## N on O's site near the interface of amorphous HfO2 on amorphous InGaZn4O7, 0.2 Å into the amorphous InGaZn4O7 from interface 2, at a site bonded to 2 Hf + 1 Zn
TASK results
remark: one site in one model; a metastable level in HSE06; the same calculation in HSE06 missed its lab check
+2/+1 CTL referenced to the VBM of amorphous InGaZn4O7: 1.22 eV